CrTcF6 (#12)
functional: r2SCAN+U
magnitude of the Tc quadrupole coupling constant: 55.1 MHz
highest zero-field quadrupole resonance frequency of the Tc nuclei: 9.17 MHz

SrCuTiSe3 (#63)
functional: r2SCAN
E_VBM − E_VBM(opposite spin): 0.27 eV
spin splitting between the conduction band edges: 0.52 eV

Cs4La3PuTe8 (#166)
functional: r2SCAN+rVV10
magnitude of the spin contribution to the plutonium magnetic moment in the presence of SOC: 4.80 μ_B
total spin moment (SOC included): 4.86 μB per formula unit

TiV2S4 (#12)
functional: r2SCAN
logarithmic derivative of the magnetic moment with respect to volume: 0.80
modulus of hydrostatic compression: 84.4 GPa

Rb2KTcO4 (#82)
functional: r2SCAN
ab-plane hole mass: 13 m0
hole mass parallel to the c-axis: 7.7 m0

Pd2ZnIn (#123)
functional: r2SCAN
interband contribution to ε2 at 0.5 eV: 35
interband contribution to ε2 at 0.75 eV: 11
interband contribution to ε2 at 1 eV: 4.9
interband contribution to ε2 at 1.25 eV: 2.9
interband contribution to ε2 at 1.5 eV: 2.3
interband contribution to ε2 at 2 eV: 3.1

SmBiO2Br2 (P4mm)
functional: r2SCAN+rVV10
electron effective mass: 0.30 m0

CsNaMg2P2 (#99)
functional: r2SCAN+rVV10
ab-plane hole mass: 0.65 m0
hole mass parallel to the c-axis: 5.6 m0

LaCrSnO6 (#163)
functional: r2SCAN+U
magnitude of the O quadrupole coupling constant: 2.32 MHz
highest zero-field quadrupole resonance frequency of the O nuclei: 0.619 MHz

LaPtAg (#62)
functional: r2SCAN
450 nm reflectance: 42 %
550 nm reflectance: 40 %
633 nm reflectance: 47 %
650 nm reflectance: 49 %

KVCl4 (I41/amd)
functional: r2SCAN+U+rVV10
magnitude of the V quadrupole coupling constant: 1.72 MHz
highest zero-field quadrupole resonance frequency of the V nuclei: 0.368 MHz
electric field gradient (EFG) Vzz at chlorine nuclei: 9.02 ×10²¹ V/m²
quadrupole asymmetry parameter for chlorine: 0.14
magnitude of the Cl quadrupole coupling constant: 17.8 MHz
highest zero-field quadrupole resonance frequency of the Cl nuclei: 8.93 MHz

Cs2CaCrBr6 (#12)
functional: r2SCAN+U+rVV10
calculated min. direct gap: 1.43 eV

Hf3Rh2Ga3 (#189)
functional: r2SCAN
ρλ along the worst axis: 23.2 ×10⁻¹⁶ Ω m²

Na2VF6 (#12)
functional: r2SCAN+U shifted to the HSE06 gap
E_onset (direct absorption, α = 1/μm): 3.46 eV
calculated absorption onset energy minus bandgap: 0.18 eV
E_onset (direct absorption, α = 10/μm): 6.08 eV
absorption coefficient at 589 nm from direct transitions: 0.00 per μm
ideal PCE at 0.5 μm absorber thickness (direct transitions only): 0.6 %

Sc4FeRh5 (#123)
functional: r2SCAN
rigidity modulus: 67.9 GPa
elastic modulus: 178 GPa
negative ratio of transverse to axial strain: 0.31
mass density: 7.84 g cm⁻³
modulus of hydrostatic compression: 158 GPa
universal elastic anisotropy index: 0.02

lead sesquioxide (#63)
functional: r2SCAN+rVV10
mh* along a: 1.2 m0
hole mass parallel to the c-axis: 1.6 m0
hole effective mass along b: 4.6 m0

Ca3SbP (#51)
functional: r2SCAN+rVV10
threshold photon energy ħω_ib for interband absorption: 1.28 eV
solar absorptance αs (opaque): 68 %
visible light transmission (VLT) through a 10 nm film: 43 %
hyperbolic bandwidth: 0.00 eV
average interband ε₂ between 800 and 2500 nm: 0.61

Sr2Al (#12)
functional: r2SCAN
incompressibility: 19 GPa

TbPtIn (#189)
functional: r2SCAN
interband contribution to ε2 at 3 eV: 11
interband contribution to ε2 at 5 eV: 8.0

GaF2 (#15)
functional: r2SCAN
elastic tensor component C44: 47.2 GPa
elastic tensor component C55: 24.6 GPa
elastic tensor component C66: 26.5 GPa
elastic tensor component C15: 8.6 GPa
elastic tensor component C25: -1.5 GPa
elastic tensor component C35: -12.8 GPa

C18H16FNO2 (#4)
functional: r2SCAN+rVV10
electron effective mass: 18.00 m0

CmSb5O12 (R-3m)
functional: r2SCAN
E_VBM − E_VBM(opposite spin): 0.10 eV
spin splitting between the conduction band edges: 0.02 eV

Sn4SbTeSe2 (#10)
functional: r2SCAN+rVV10
Se 4p PDOS at EF (states/eV/Se atom): 0.35

Rb3MnNp2Te6 (#12)
functional: r2SCAN+rVV10
electron occupation of the 4p subshell per rubidium atom: 6.0
rubidium 4p band centre (filled states only, Fermi level at zero): -11.61 eV
electron occupation of the 3d subshell per manganese atom: 5.3
manganese 3d band centre (filled states only, Fermi level at zero): -3.44 eV
electron occupation of the 6d subshell per neptunium atom: 2.1
electron occupation of the 5f subshell per neptunium atom: 4.1